hexagonal Ni5Th [P6/mmm, No. 191] | DFT (r2SCAN) | mass per unit volume 10.63 g/cm3 | energy above the convex hull of competing phases -56 meV atom⁻¹ | cohesive energy 5.21 eV atom⁻¹ | density of states at the Fermi level 0.78 per eV per atom
MgCdSi2P4 [I-4] | r2SCAN+rVV10 | mass per unit volume 3.15 g/cm3 | energy above the convex hull of competing phases -2 meV atom⁻¹ | cohesive energy 3.77 eV atom⁻¹